Computed values

| formula | symmetry | method | remark | result |
|---|---|---|---|---|
| AlGaCu2O4 | P-3m1 | GGA-PBEsol | - | effective mass of electrons 0.53 m_e |
| PtTiSe4 | P2/m | GGA-PBE | doubtful: it includes the strain energy of another functional's geometry | formation energy from the elements -0.65 eV atom⁻¹ |